| Crystal | Symmetry | Theory | Formation energy [eV/atom] |
|---|---|---|---|
| cubic RhCo3 | No. 221 | PET-OMat-S (machine-learned potential) | 0.1 |